{"formula": "tetragonal (P4mm) BaTiO3(001) sandwiched between SrO-terminated SrRuO3(001) electrodes under short-circuit conditions", "case": "17-cation-layer film, TiO2 termination, biaxial epitaxial strain of -2%, SrRuO3 (cubic perovskite) strained to the film lattice, abrupt monodomain model, polarization pointing from the first layer to the last", "xc": "r2SCAN+rVV10", "remark": "not checked against measurements", "out-of-plane polar cation–anion displacement δz in cation plane 1 [Å]": 0.14, "out-of-plane polar cation–anion displacement δz in cation plane 2 [Å]": 0.14, "out-of-plane polar cation–anion displacement δz in cation plane 3 [Å]": 0.15, "out-of-plane polar cation–anion displacement δz in cation plane 4 [Å]": 0.13, "out-of-plane polar cation–anion displacement δz in cation plane 5 [Å]": 0.15, "out-of-plane polar cation–anion displacement δz in cation plane 6 [Å]": 0.13}